Calculated properties

When an O atom (bonded to 3 In and 1 Ga; to 2 In and 1 Ga without the defect; 2.97 Å from the defect) at an O vacancy holding two H (charge 0; as two H on metals; the missing O was bonded to 3 In and 1 Ga; nearest metals In at 1.9 Å, In at 2.1 Å, Ga at 2.4 Å, In at 2.5 Å and In at 3.9 Å) in a-InGaO (In:Ga = 1:1) is calculated with LAK on r²SCAN geometries (remark: such values missed their lab check; a learned potential made the glass), the NQCC C_Q for ¹⁷O is -2.73 MHz.
We ran rev-vdW-DF2 on r²SCAN+rVV10 geometries on one Ar atom in a-LaAlO3 (remark: not checked against measurements; a learned potential made the glass; in some cells one of the path's saddles is unconfirmed, so the barrier may be too low) and found that its median permeation barrier over 5 cells (highest point on the lowest-barrier path through the glass, relative to the free gas) is 3.21 eV.
When perovskite SrTiO3 with 5 Zr for Ti in 8 formula units (one quasi-random cell, stress-free, space group P1, pseudocubic axes a ≤ b ≤ c) is calculated with DFT-LDA (remark: the same calculation in r2SCAN+rVV10 missed its lab check; the cell is polar, so this may be a frozen ferroelectric's response; omits the quantum motion that keeps real SrTiO3 non-polar), the soft-mode fraction of the ionic dielectric constant along a is 0.12.
When the reaction H2* → 2 H* on Ir(111) precovered with 1.2 (Cp) per nm² (1.61 nm² cell) is calculated with RPBE//rev-vdW-DF2 (remark: the saddle is mainly another motion than the bond's breaking; the clean surface's cell may differ in width; the clean surface's value is doubtful), the difference in gas-referenced transition-state energy between the covered and clean surfaces (covered − clean) is 0.05 eV.
We ran rev-vdW-DF2 on CH3OH on MeCp-covered Ru(0001) (MeCp coverage 1.9 nm⁻²) (cell cross-section 1.59 nm^2) (remark: this method missed its lab check on clean surfaces; the clean surface's cell may differ in width) and found that its coverage-induced change in adsorption energy from the clean surface (positive if weaker) is 0.18 eV.
When niobium substituting for carbon (NbC) in silicon carbodiimide nitride in Aea2 is calculated with HSE (remark: the carriers may be the host's own; a charge may not be stable; a further charge may be stable; this method missed its lab check), the q_min (lowest stable charge state) is -3 e.
We ran HSE on Sb on Y's site in cubic Y2O3 in Ia-3 (on the Y site with 6 O neighbours at a mean 2.28 Å, net spin 0 μB at charge 0 and 1 μB at charge -1, in a metastable form at charge 0) (remark: one charge is never the lowest (negative U); the carrier changes its orbital on the way; one vibration describes it poorly; from an extrapolated curve; such barriers missed their lab check, and real ones can be far lower) and found that its electron capture barrier Eb (classical, CCD, initial charge state q = 0) is 0.14 eV and its nonradiative electron capture barrier in the Marcus approximation, charge state 0 before capture is 0.10 eV.
We ran RPBE on interstitial H at the coincidence interface of Si-terminated NiSi2(111) with O-terminated α-quartz SiO2(0001) (one solute atom per 0.88 nm², matched at 7:4 surface cells, rotated by 19.1°, SiO2 strained by 2.4% and 2.4%) (remark: not checked against measurements; an idealized interface, with no sites tried inside the SiO2; the partner has distorted) and found that its E_seg,min (bulk interstitial reference in NiSi2, negative = bound) is -1.81 eV.
We ran G0W0@ωB97X-D3(BJ)//ωB97X-D3(BJ) on gaseous NBr (name: nitrogen monobromide) (remark: not checked against measurements) and found that its IE of occupied level 1, numbered from the top with degenerate levels merged is 10.8 eV, its IE of occupied level 2, numbered from the top with degenerate levels merged is 12.6 eV, its IE of occupied level 3, numbered from the top with degenerate levels merged is 13.3 eV, its IE of occupied level 4, numbered from the top with degenerate levels merged is 14.4 eV, its IE of occupied level 5, numbered from the top with degenerate levels merged is 14.5 eV and its IE of occupied level 6, numbered from the top with degenerate levels merged is 20.7 eV.
We ran r²SCAN-D4//ωB97X-D3(BJ) on the homogeneous gas reaction MoO2Cl2 + N2H4 → MoO(NH2NH)(OH)Cl2 (addition route) (remark: not checked against measurements) and found that its ΔH of reaction at 298 K is -48.1 kJ mol⁻¹.
When the reaction Co(CO)4* → Co(CO)3* + CO* on Co/Si-terminated CoSi(100) precovered with 12.8 H per nm² (1.17 nm² cell) is calculated with harmonic transition-state theory on RPBE//rev-vdW-DF2 (remark: the layer rearranges into a higher form than its reference, and a lower one may exist; it may split as it lands; may be too fast, as any rise to the separated fragments isn't counted; further bonds break past the saddle; the reactant is unbound in this method, so this means little), the log₁₀ of the forward rate constant kf (s⁻¹) at 200 °C is 9.4, the log₁₀ of the forward rate constant kf (s⁻¹) at 300 °C is 10.2 and the log₁₀ of the forward rate constant kf (s⁻¹) at 400 °C is 10.7.
We ran RPBE//r²SCAN+rVV10 on the etch step *ZnF2 + *O + HF(g) + H2O(g) → *ZnF2-F + *O-H + H2O(g), where F is shared with Zn and Zn (HF splitting its H-F bond over ZnF2 and O, with H2O as the proton's relay) on fluorinated wurtzite ZnO(0001), with 5.6 bridging F per nm² (1.08 nm² cell) (remark: not checked against measurements; a higher saddle may lie on the way; the barrier may be largely the molecule's release from another site; the polar slab has an unscreened field) and found that its activation barrier relative to the adsorbed state is 1.41 eV and its relative energy of the transition state, with the separated reactants as zero is 0.27 eV.
We ran r²SCAN on an In atom (bonded to 6 O; 3.85 Å from the defect) at an O vacancy (charge +2; the missing O was bonded to 3 Ga; nearest metals Ga at 2.1 Å, Ga at 2.3 Å, Ga at 2.7 Å, Ga at 2.7 Å and Ga at 3.8 Å) in a-InGaO (In:Ga = 1:5) (remark: such values missed their lab check, which had only other elements; a learned potential made the glass) and found that its QCC C_Q for In-115 is -230 MHz and its asymmetry parameter η of the electric field gradient tensor is 0.21.
We ran PBEsol on HSE06 geometries on the aluminum-aluminum pair (AlSi–AlSi) in β-trisilicon tetranitride (charge -1, spin 1/2, about Cs symmetry, nucleus: Al with 4 N at 1.81 to 1.87 Å, part of the defect, 1.87 Å from the atom with the most spin, mean of 2 alike) and found that its ²⁷Al nuclear quadrupole coupling constant (NQCC) is 3.78 MHz and its ∫(ρ↑ − ρ↓) dV over the atom's Voronoi cell is 0.001 electrons.
We ran harmonic transition-state theory on r²SCAN+rVV10//rev-vdW-DF2 on cyclo[CH2CH2CH2CH2CH2CH]* + * → cyclo[CH2CH2CH2CH2CHCH]* + H* over Rh(100) (remark: the same calculation in rev-vdW-DF2 missed its lab check on barriers) and found that its log₁₀ of the forward rate constant kf (s⁻¹) at 200 °C is 10.7, its log₁₀ of the forward rate constant kf (s⁻¹) at 300 °C is 11.0, its log₁₀ of the forward rate constant kf (s⁻¹) at 400 °C is 11.3 and its log10 of the reverse reaction rate per site in s⁻¹ at unit coverages and 300 °C is 5.8.
We ran a mean-field microkinetic model on RPBE//rev-vdW-DF2 (worse than guessing on published processes) on thermal ALD of TiSi2 onto the (131) surface of C54 TiSi2 (a < b < c axis convention), Si/Ti-terminated, from Ti[CH3CH(CH3)O]4 and then SiH3N(CH3)2 (doses: 10 Pa for 2 s then 100 Pa for 10 s, with 5 s purges) (remark: this model missed its lab check; growth from the precursor alone may be false; the model has no sink for the precursor's carbon, so any that stays limits growth; saturation is unsure, as dense layers rebuild the surface; no growth of TiSi2, with solid SiC favoured; that may be false, as this functional puts deposition too far uphill) and found that its net growth per cycle of silicon at a deposition temperature of 100 °C is 0.00 atoms/nm², its net growth per cycle of titanium at a deposition temperature of 100 °C is 0.00 atoms/nm², its net growth per cycle of silicon at a deposition temperature of 200 °C is 0.10 atoms/nm² and its net growth per cycle of titanium at a deposition temperature of 200 °C is 0.051 atoms/nm².
We ran HSE on the vacancy-lanthanum pair (VO–LaHf) in monoclinic hafnium(IV) oxide in P21/c (lowest-energy configuration for each charge state) (remark: not checked against measurements) and found that its (0/+1) donor level above the valence band is 3.95 eV, its rate of change with pressure of ET − EV for the (+1/0) level is -3 meV/GPa and its linear pressure coefficient of E_CBM − ε(+1/0) is 3 meV/GPa.
When the Mn impurity on the (110) surface of wolfram in Im-3m (surface: vicinal (5 4 -1) (no reconstruction), step-edge direction: [1-11], terrace width: 11.6 Å, coverage: 1 Mn per 8.2 Å of step) is calculated with RPBE on rescaled PBEsol geometries (remark: the same calculation in r2SCAN+rVV10 missed its lab check; a single point with large forces left, so relaxing it would change the energy), the step binding energy (most stable step site vs. most stable terrace site, positive if the step is favored) is 0.31 eV, the shift in step-edge energy per unit length for terrace-to-step transfer of manganese is -37 meV/Å, the log₁₀(θ_step/θ_terrace) for the most favorable step and terrace sites in the dilute Boltzmann limit at 25 °C is 5.2, the log₁₀(θ_step/θ_terrace) for the most favorable step and terrace sites in the dilute Boltzmann limit at 200 °C is 3.2 and the log₁₀(θ_step/θ_terrace) for the most favorable step and terrace sites in the dilute Boltzmann limit at 400 °C is 2.3.
We ran rev-vdW-DF2 on r²SCAN+rVV10 geometries on one H2 molecule on free-standing monolayer 1H-MoS2 with a vacancy of one Mo and all its six S neighbours (dissociated, with chemical bonding to the sheet) (remark: one such state, which may not be the lowest) and found that its total spin moment Ms is 4 Bohr magnetons.
When an O atom (of a hydroxyl; neighbours Ga at 1.92 Å (which has 5 O), Ga at 1.94 Å (4 O); H at 0.988 Å; 0.99 Å from the defect) at an O vacancy holding two H (charge +2; as one H on metal and a hydroxyl; the missing O was bonded to 3 Ga; nearest metals Ga at 1.9 Å, Ga at 2.0 Å, Ga at 2.1 Å, Zn at 3.0 Å and Ga at 3.1 Å) in amorphous Ga-Zn oxide (Ga:Zn = 5:1) is calculated with r²SCAN ΔSCF (remark: a learned potential made the glass; without the cell's charged background, about 0.2 eV higher per unit of positive charge), the O 1s core-level shift (CLS) from the mean O binding energy in the pristine film is 1.17 eV.
When the lanthanum-fluorine pair (LaHf–FO) in hafnon (hafnium(IV) silicate) (charge -1, spin 1/2, about Cs symmetry, nucleus: La with 7 O at 2.31 to 2.46 Å and 1 F at 2.42 Å, part of the defect, 4.18 Å from the atom with the most spin) is calculated with r²SCAN on HSE06 geometries (remark: this charge is never the stable one), the ∫(ρ↑ − ρ↓) dV over the atom's Voronoi cell is 0.000 electrons.
We ran r²SCAN on an O atom (bonded to 1 Ga and 2 Zn; 3.13 Å from the defect) at interstitial H (charge -1; as H on metal; nearest metals Zn at 1.7 Å, Zn at 1.7 Å, Ga at 2.6 Å, Ga at 3.0 Å and Zn at 3.4 Å) in a-GaZnO (Ga:Zn = 1:1) (remark: not checked against measurements; a learned potential made the glass; the structure isn't a minimum in HSE06; usually not the lowest form at this charge; without the cell's charged background, about 0.2 eV higher per unit of positive charge; with the core hole its sign may differ) and found that its initial-state oxygen 1s core-electron binding energy minus its mean value in the film without defects is -0.35 eV and its O 1s binding energy shift without final-state effects, relative to the same atom in the absence of the defect is 0.02 eV.
We ran r²SCAN on the vacancy-nitrogen pair (VAs–NAs) in zincblende gallium monoarsenide in F-43m (charge +3, Cs symmetry, local vibrational mode: the highest of 3, mainly a stretch of Ga-N) and found that its isotopic shift in harmonic frequency on replacing the defect's ¹⁴N with ¹⁵N is -16.5 cm⁻¹.
When neodymium-doped wurtzite GaN (33.3% of cation sites) (stress-free, Ga32Nd16N48 SQS supercell, one configuration) is calculated with HSE (remark: not checked against measurements), the thickness-extensional coupling factor squared, k_t² is 4.8 %.
We ran DD-r²SCAN on rhenium substituting for gallium (ReGa) in beta-gallium sesquioxide in C2/m (Ga site surrounded by 4 O atoms averaging 1.84 Å away, m_tot(q = +4) = 0 μB, m_tot(q = +3) = 1 μB, q = +3 not in its ground-state configuration) (remark: one vibration describes it poorly; the host also self-traps holes; such barriers missed their lab check, and real ones can be far lower) and found that its height of the crossing point above the initial-state minimum in the configuration coordinate diagram, hole capture at q = +3 is 0.01 eV and its Marcus barrier height for hole trapping at the defect with charge +3 is 0.00 eV.
When the reaction RhCl3* → RhCl2* + Cl* on Si-terminated MnP-type RhSi(011) (axes b < a < c) precovered with 20.2 Rh per nm² (1.58 nm² cell) is calculated with harmonic transition-state theory on r²SCAN+rVV10//rev-vdW-DF2 (remark: the same calculation in rev-vdW-DF2 missed its lab check on clean surfaces' barriers; an adsorbed state may be short-lived; it may split as it lands; the saddle is mainly another motion than the bond's breaking; may be too fast, as any rise to the separated fragments isn't counted), the log₁₀ of the forward rate constant kf (s⁻¹) at 200 °C is 10.3, the log₁₀ of the forward rate constant kf (s⁻¹) at 300 °C is 10.7 and the log₁₀ of the forward rate constant kf (s⁻¹) at 400 °C is 11.0.
When amorphous In2O3 (in cells of 150 atoms) is calculated with DD-PBE0 (remark: a learned potential made the glass; larger cells give narrower gaps), the theoretical Eg including tail states is 2.44 eV.
When the gas-phase reaction HfCp2Cl2 + Si(NH2)4 → Hf(NHSi(NH2)3)Cp2Cl + HCl (second reactant: a molecular model of an amino group; surface modeled: silicon nitride) is calculated with ωB97M-V on a saddle from the learned potential OrbMol-v2 (remark: not checked against measurements; DFT didn't confirm this saddle), the electronic energy of the singlet transition state relative to the separated reactants is 43.0 kJ mol⁻¹.
When the vapor-phase exchange reaction [Rh(acac)(cod)] + SiCl4 → [Rh(cod)Cl] + SiCl3OC(CH3)(CHC(CH3)(O)) (acac: acetylacetonate, cod: 1,5-cyclooctadiene) is calculated with PW6B95-D3(BJ)//ωB97X-D3(BJ) (remark: not checked against measurements), the singlet TS enthalpy at 298 K with respect to the isolated reactants (step 2 of 2) is 15.3 kJ mol⁻¹.
We ran CCSD(T)//ωB97X-D3(BJ) on the gas-phase dissociative ionization e⁻ + MoOCl(NEtMe) → MoO(NEtMe) + Cl⁺ + 2 e⁻ (remark: not checked against measurements; some of this molecule's thresholds have a large triples correction; a ground state's spin is unsure) and found that its thermochemical threshold Eth(0 K) is 17.31 eV.
We ran r²SCAN on r²SCAN+rVV10 geometries on an O atom (bonded to C and Hf; accepting an H bond from N; one of 4 alike) of intact adsorbed Hf(OMe)4 on (111) surface of TiN with a full NH overlayer where the next nitrogen layer would lie (adsorbate coverage of 1.08 per nm²) (remark: an idealized termination; the hole is probably overscreened in this small cell) and found that its Bader charge of O with the core hole (hole charge included) is -0.71 e and its adsorbate Bader electron gain in the core-hole state (overstates charge transfer) is 0.32.
We ran HSE06-D3(BJ)//r²SCAN+rVV10 on the etch step (*O)SiF3 + HCl(g) → *OH + SiClF3(g) (HCl breaking the last Si-O back bond; once the site has reacted with 2 HF) on amorphous SiO2 with an areal fluorine density of 4.1 atoms/nm² (Si site with initial Si-F bond lengths of 1.56, 1.57 and 1.57 Å and Si-O of 1.60 Å, cleavage of the 1.60 Å bond, 1.45 nm² surface cell) (remark: one edge is a state of the slab's back; one patch of a glass that a learned potential made; one site of one small amorphous model; the surface is metastable, as it has a lower form) and found that its theoretical energy gap Eg of the thin slab with its surface states prior to the reaction is 7.71 eV, its energy of the highest occupied state of the initial slab, referenced to vacuum is -9.67 eV, its lowest unoccupied level of the slab relative to the vacuum level before reaction is -1.96 eV, its theoretical thin-slab band gap including surface states at the transition state is 7.34 eV, its theoretical thin-slab E_gap incl. surface states after reaction and desorption of any volatile product is 7.61 eV and its top of the slab's occupied states relative to vacuum at the end of the step, with any evolved gas removed is -9.44 eV.